Calculated properties

We ran a mean-field microkinetic model on optB88-vdW//rev-vdW-DF2 (worse than guessing on published processes) on thermally driven ALD of Co on Co(0001) with cobalt 2,4-pentanedionate, Co(C5H7O2)2, followed by Si₂H₆ (doses: 10 Pa for 2 s then 100 Pa for 10 s, with 5 s purges, acac: acetylacetonate) (remark: this model missed its lab check; the model has no sink for the precursor's carbon, so any that stays limits growth; saturation is unsure, as dense layers rebuild the surface; no growth of Co, with solid SiO2 favoured; that may be false, as this functional puts deposition too far uphill) and found that its net growth per cycle (GPC) of Co at 100 °C is 0.00 atoms/nm².